Simulation summary

Formula  Case  Functional  Remark  Result
SiH3(NiPr2) on hydroxyl-covered monoclinic HfO2 (-111) with μ1-OH, bridging OH and H2O densities of 2.3, 2.3 and 2.3 nm⁻², respectively  adsorbed as the whole molecule, 0.76 per square nanometre  r2SCAN+rVV10  -  adsorption-induced deformation energy of the surface 0.06 eV; adsorbate contribution to the deformation energy 0.05 eV; interaction term of the adsorption energy, with adsorbate and surface in their deformed geometries -0.91 eV; ΔEc,nl on adsorption (nonlocal dispersion term) -0.45 eV
Ru(EtCp)2 adsorbed on bare anatase TiO2(101)  coverage 0.52 per nm², intact  r2SCAN+rVV10  -  adsorption-induced deformation energy of the surface 0.10 eV; adsorbate contribution to the deformation energy 0.09 eV; interaction term of the adsorption energy, with adsorbate and surface in their deformed geometries -1.13 eV; ΔEc,nl on adsorption (nonlocal dispersion term) -0.62 eV
atomic H adsorbed on bare β-Si3N4(0001)  coverage 0.67 per nm²  r2SCAN+rVV10  the surface is metastable, as it has a lower form  adsorption-induced deformation energy of the surface 1.13 eV; interaction term of the adsorption energy, with adsorbate and surface in their deformed geometries -4.53 eV; ΔEc,nl on adsorption (nonlocal dispersion term) -0.03 eV; zero-point energy change upon adsorption (ΔZPE) 0.31 eV; highest-frequency harmonic mode of the adsorbate 3409 cm-1
SiCl4 adsorbate on the clean (100) surface of copper  adsorbed as the whole molecule, 0.99 per square nanometre  r2SCAN+rVV10  at best metastable, as a reacted form is lower in r2SCAN+rVV10  adsorption-induced deformation energy of the surface 0.00 eV; adsorbate contribution to the deformation energy 0.00 eV; interaction term of the adsorption energy, with adsorbate and surface in their deformed geometries -0.56 eV; ΔEc,nl on adsorption (nonlocal dispersion term) -0.38 eV; zero-point energy change upon adsorption (ΔZPE) 0.00 eV; highest-frequency harmonic mode of the adsorbate 616 cm-1
AlCl3 adsorbate on the clean (0001) surface of cobalt  adsorbed as the whole molecule, 1.19 per square nanometre  r2SCAN+rVV10  at best metastable, as a reacted form is lower in r2SCAN+rVV10  adsorption-induced deformation energy of the surface 0.46 eV; adsorbate contribution to the deformation energy 0.98 eV; interaction term of the adsorption energy, with adsorbate and surface in their deformed geometries -3.34 eV; ΔEc,nl on adsorption (nonlocal dispersion term) -0.51 eV; zero-point energy change upon adsorption (ΔZPE) 0.00 eV; highest-frequency harmonic mode of the adsorbate 438 cm-1
NH3 on the unhydroxylated, clean rutile GeO2(110) slab  adsorbed as the whole molecule, 0.93 per square nanometre  r2SCAN+rVV10  -  adsorption-induced deformation energy of the surface 0.48 eV; adsorbate contribution to the deformation energy 0.03 eV; interaction term of the adsorption energy, with adsorbate and surface in their deformed geometries -2.46 eV; ΔEc,nl on adsorption (nonlocal dispersion term) -0.19 eV; zero-point energy change upon adsorption (ΔZPE) 0.15 eV; highest-frequency harmonic mode of the adsorbate 3559 cm-1
AlMe3 adsorbed on bare tetragonal SrTiO3(001), SrO-ended  adsorbed as the whole molecule, 0.83 per square nanometre  r2SCAN+rVV10  the real surface's reconstruction is left out  adsorption-induced deformation energy of the surface 0.34 eV; adsorbate contribution to the deformation energy 0.79 eV; interaction term of the adsorption energy, with adsorbate and surface in their deformed geometries -4.33 eV; ΔEc,nl on adsorption (nonlocal dispersion term) -0.37 eV
atomic H adsorbed on fluorinated hexagonal La2O3(0001), with 15.0 F per nm²  adsorbate loading of 0.83 per nm²  r2SCAN+rVV10  one of several forms of this termination; the surface is metastable, as it has a lower form  adsorption-induced deformation energy of the surface 1.46 eV; interaction term of the adsorption energy, with adsorbate and surface in their deformed geometries -2.24 eV; ΔEc,nl on adsorption (nonlocal dispersion term) -0.04 eV; zero-point energy change upon adsorption (ΔZPE) 0.32 eV; highest-frequency harmonic mode of the adsorbate 3087 cm-1
MeNH2 adsorbed on bare NiAl(110)  adsorbed as the whole molecule, 1.08 per square nanometre  r2SCAN+rVV10  -  adsorption-induced deformation energy of the surface 0.09 eV; adsorbate contribution to the deformation energy 0.02 eV; interaction term of the adsorption energy, with adsorbate and surface in their deformed geometries -1.29 eV; ΔEc,nl on adsorption (nonlocal dispersion term) -0.21 eV
Pt(MeCp)Me3 adsorbed on bare α-Al2O3(0001)  adsorbed as the whole molecule, 0.73 per square nanometre  r2SCAN+rVV10  -  adsorption-induced deformation energy of the surface 0.33 eV; adsorbate contribution to the deformation energy 0.11 eV; interaction term of the adsorption energy, with adsorbate and surface in their deformed geometries -1.74 eV; ΔEc,nl on adsorption (nonlocal dispersion term) -0.48 eV
H2S adsorbed on bare TiN(111), ending in Ti  coverage 1.08 per nm², intact  r2SCAN+rVV10  the slab's magnetism is unchecked; the slab's magnetism is probably much exaggerated; at best metastable, as a reacted form is lower in r2SCAN+rVV10  adsorption-induced deformation energy of the surface 0.02 eV; adsorbate contribution to the deformation energy 0.02 eV; interaction term of the adsorption energy, with adsorbate and surface in their deformed geometries -1.49 eV; ΔEc,nl on adsorption (nonlocal dispersion term) -0.21 eV; zero-point energy change upon adsorption (ΔZPE) 0.08 eV; highest-frequency harmonic mode of the adsorbate 2387 cm-1
BCl3 on p(2×2)-O/Ru(0001), 0.25 ML O in hcp hollows  adsorbed as the whole molecule, 0.99 per square nanometre  r2SCAN+rVV10  at best metastable, as a reacted form is lower in r2SCAN+rVV10  adsorption-induced deformation energy of the surface 0.21 eV; adsorbate contribution to the deformation energy 2.08 eV; interaction term of the adsorption energy, with adsorbate and surface in their deformed geometries -3.38 eV; ΔEc,nl on adsorption (nonlocal dispersion term) -0.59 eV; zero-point energy change upon adsorption (ΔZPE) -0.01 eV; highest-frequency harmonic mode of the adsorbate 759 cm-1